* SrSO₄ (P2₁/c): r²SCAN average electron effective mass 0.49 m₀
* Li2GeVO5 (P4/nmm): r²SCAN+U average electron effective mass 3.50 m₀
* Sr₂BiNbO₆ (Pn3̄): r²SCAN average electron effective mass 0.96 m₀
* MgZr(SO₄)₃ (R3c): r²SCAN average electron effective mass 4.70 m₀
* ZnMnO3 (Pnma): r²SCAN+U average electron effective mass 0.97 m₀
* Bi2Sb2Te3Se3 (R3m): r²SCAN+rVV10 average electron effective mass 0.23 m₀
* K2AuBr2Cl2 (Fmmm): r²SCAN+rVV10 average electron effective mass 1.30 m₀
* Ba2FeTeO6 (I4/mmm): r²SCAN+U average electron effective mass 0.35 m₀
* ErYCl₃ (C2/m): r²SCAN+rVV10 average electron effective mass 1.30 m₀
* Fr₂NiCl₅ (P4/mmm): r²SCAN+U+rVV10 average electron effective mass 11.00 m₀
* Fr₂RbTaPo₄ (I4̄2m): r²SCAN+rVV10 average electron effective mass 0.89 m₀
* C13H12CrO5 (P-1): r²SCAN+rVV10 average electron effective mass 8.50 m₀
* LiMg4Fe2H13 (P63/mmc): r²SCAN average electron effective mass 1.00 m₀
* Ba₄PdRe₂O₁₂ (C2/m): r²SCAN average electron effective mass 2.60 m₀
* RbSrSbS₄ (P2₁/m): r²SCAN+rVV10 average electron effective mass 0.82 m₀
* K2NaBiBr6 (P21/c): r²SCAN+rVV10 average electron effective mass 1.10 m₀
* BaCl2·2H2O (P21/c): r²SCAN average electron effective mass 0.42 m₀
* Ni₂FeO₂(BO₃) (Pbam): r²SCAN+U average electron effective mass 2.30 m₀
* Li₂SiTe₃ (Cmc2₁): r²SCAN+rVV10 average electron effective mass 0.57 m₀
* EuAlF₅ (Immm): r²SCAN average electron effective mass 0.56 m₀
* AlC₄N₂H₄Br₃ (C2/c): r²SCAN+rVV10 average electron effective mass 5.20 m₀
* CeCr₃(BO₃)₄ (R32): r²SCAN+U average electron effective mass 3.80 m₀
* BaSrNp₂O₆ (Cmmm): r²SCAN average electron effective mass 2.20 m₀
* Ta₂O₅ (Pmmn): r²SCAN average electron effective mass 0.50 m₀